Computed values

Q: What does r²SCAN give for EuNp4N5 (R-3m)?
A: The net magnetization is 0.47 T and the P(E_F) is 6 %.

Q: What does r2SCAN+rVV10 give for rubidium yttrium plutonium sulfide (Rb2YPuS4) (P2/m, monoclinic)?
A: The net magnetization is 0.26 T.

Experimentally, La2Fe14B (P42/mnm) has a saturation magnetisation of 1.38 T (tetragonal R2Fe14B, 293 K).
Q: What does r²SCAN give for lanthanum iron boride (La2Fe14B) (P4_2/mnm, tetragonal)?
A: The net magnetization is 1.65 T and the P(E_F) is -26 %.

In the lab, MnSi (B20, P213) shows a saturation magnetisation of 0.205 T (bulk).
Task: estimate the r²SCAN result for manganese monosilicide (MnSi) (P2_1/c, monoclinic).
Answer: net magnetization 0.96 T and P(E_F) -72 %

Q: What does r²SCAN give for CoNi5Ir6 (Immm)?
A: The net magnetization is 0.15 T and the P(E_F) is -2 %.

Task: estimate the r²SCAN result for intermetallic NbPd5Al (P4/mmm, tetragonal).
Answer: net magnetization 0.034 T and P(E_F) 47 %

Q: What does r²SCAN give for intermetallic FeCoNi2 (P4/mmm, tetragonal)?
A: The net magnetization is 1.60 T and the P(E_F) is -54 %.

Task: estimate the r²SCAN result for intermetallic Fe8Sn (I4/mmm, tetragonal).
Answer: net magnetization 2.16 T and P(E_F) -52 %

Task: estimate the r2SCAN+rVV10 result for Mn2Te2S (R-3m).
Answer: net magnetization 0.81 T and P(E_F) 87 %

Q: What does r2SCAN+U give for potassium cerium uranium oxide (K3CeU2O9) (P3m1, trigonal)?
A: The net magnetization is 0.048 T.

Q: What does r²SCAN give for Cu3Nb(PO4)4 (Pm)?
A: The net magnetization is 0.083 T and the P(E_F) is -100 %.

Task: estimate the r2SCAN+U result for cesium potassium molybdenum fluoride (Cs2KMoF6) (Fm-3m, cubic).
Answer: net magnetization 0.18 T

Q: What does r2SCAN+rVV10 give for K2MnAuS4 (Fddd)?
A: The net magnetization is 0.12 T and the P(E_F) is 43 %.

Task: estimate the r²SCAN result for BiNpN (P4/nmm).
Answer: net magnetization 0.60 T and P(E_F) 74 %

Task: estimate the r2SCAN+rVV10 result for TlCrGeSe3 (P2_1/m, monoclinic).
Answer: net magnetization 0.24 T

Task: estimate the r²SCAN result for V4NiGaC2 (P-6m2).
Answer: net magnetization 0.032 T and P(E_F) -7 %